Simulation summary

At the PBEsol on HSE06 bands + SOC level, AlInSc2N4 (#166) (uniaxially strained by +1% along [0001]) shows a direction-averaged μ_e at room temperature of 229.6 cm² V⁻¹ s⁻¹, a longitudinal electron mobility (parallel to stress, 300 K) of 224.4 cm² V⁻¹ s⁻¹, a mean electron mobility transverse to the applied stress at room temperature of 232.1 cm² V⁻¹ s⁻¹, a directionally averaged hole mobility at room temperature of 125.8 cm² V⁻¹ s⁻¹, a hole mobility along the stress direction at room temperature of 240.4 cm² V⁻¹ s⁻¹ and a mean hole mobility transverse to the applied stress at room temperature of 68.50 cm² V⁻¹ s⁻¹. At the PBEsol on HSE06 bands + SOC level, wurtzite BeTe (+1.2% (0001) biaxial strain) (remark: doubtful) shows a direction-averaged μ_e at room temperature of 208.2 cm² V⁻¹ s⁻¹, a μ_n (∥ strain plane, avg., 300 K) of 272.8 cm² V⁻¹ s⁻¹, an electron drift mobility at room temperature, perpendicular to the strain plane of 78.82 cm² V⁻¹ s⁻¹, a directionally averaged hole mobility at room temperature of 527.6 cm² V⁻¹ s⁻¹ and a mean mobility of holes parallel to the strained plane at room temperature of 626.8 cm² V⁻¹ s⁻¹. In the lab, unstrained BeTe (zincblende, F-43m) shows a hole mobility of 20 cm²/(V s) (298 K). At the PBEsol on HSE06 bands + SOC level, Mg2NaRbP2 (#99) shows a direction-averaged μ_e at room temperature of 155.3 cm² V⁻¹ s⁻¹, a mobility of electrons within the basal plane at room temperature of 173.4 cm² V⁻¹ s⁻¹ and an electron mobility along the c axis at room temperature of 119.1 cm² V⁻¹ s⁻¹. According to PBEsol on HSE06 bands + SOC, cubic InN (-1.6% (001) biaxial strain) has a direction-averaged μ_e at room temperature of 10890 cm² V⁻¹ s⁻¹, a μ_n (∥ strain plane, avg., 300 K) of 11550 cm² V⁻¹ s⁻¹ and an electron drift mobility at room temperature, perpendicular to the strain plane of 9563 cm² V⁻¹ s⁻¹. As measured, unstrained InN (zincblende, F-43m) has an electron mobility of 220 cm²/(V s) (300 K).